- Al₄Si₃O₁₂ (space group I4̄2d, no. 122), temperature: 300: Boltzmann equation in the hybrid HSE06 mean lattice thermal conductivity at 300 K by the Boltzmann equation in HSE06 19.91 W/(m K), lattice thermal conductivity in its worst direction at 300 K by the Boltzmann equation in HSE06 15.53 W/(m K), ratio of the best direction's lattice thermal conductivity to the worst's at 300 K by the Boltzmann equation in HSE06 1.42, mean width of the phonons, as a share of their frequency, at 300 K by the Boltzmann equation in HSE06 0.68 %, share of the lattice thermal conductivity that is tunnelling between modes at 300 K by the Boltzmann equation in HSE06 5.02 %